First-principles data

Formula	Space group	System	Functional	Formation enthalpy [eV]
orthorhombic Sc$_{5}$Al$_{3}$N$_{8}$	Cmm2	neutral Al-site vacancy (V$_\text{Al}$) (site 1 of 2), 32-atom cell, from the pure elements	PBEsol	8.00